At the GGA-PBEsol level, Mn2CoSi (F-43m) (remark: doubtful: a reported test of magnetic order or of stability may not show what is said of it) shows an E_form of -0.43 eV per atom.
At the MS-PBEl level, Zr2GeAsTe2 (P-4m2) (remark: doubtful: it includes the strain energy of another functional's geometry) shows an E_form of -0.89 eV per atom.
At the v2-sregTM level, HfCuCd (P-62m) shows a near-Fermi-level density of states (DOS, window half-width ≈ 0.2 eV) of 0.700 states/eV per atom.
At the r2SCAN+D3(BJ) level, FeV2S6 (C2/m) (+1% uniaxial strain along [010]) shows a lattice parameter along the a axis of 14.78 Å, a length of lattice vector b of 3.214 Å, a unit-cell parameter c of 6.846 Å, a crystallographic density D_x of 3.812 g/cm³, an average distance from each atom to its closest neighbor of 2.249 Å and a shortest V–neighbor distance in the first coordination shell of 2.172 Å.
At the PET-MAD-S 1.6 (machine-learned potential) level, V4ZnC2As (P-6m2) shows an average volume per atom of 11.8 Å3/atom.
At the HSE12s level, Ru7Ga3 (C2/m) shows a near-Fermi-level density of states (DOS, window half-width ≈ 0.2 eV) of 0.424 states/eV per atom.
According to HSE, BeCdZnSe3 (Imm2) has a lattice parameter along the a axis of 3.950 Å, a length of lattice vector b of 3.952 Å, a unit-cell parameter c of 17.44 Å, a crystallographic density D_x of 5.169 g/cm³, an average distance from each atom to its closest neighbor of 2.402 Å and a shortest Be–neighbor distance in the first coordination shell of 2.294 Å.
At the HSE06+D3 level, C6H10Cl4N4Sn (P-1) (at 4 GPa) shows a longest H–X distance (X = first-shell neighbor) of 1.077 Å and a (V − V_0)/V_0 of -19.69 %.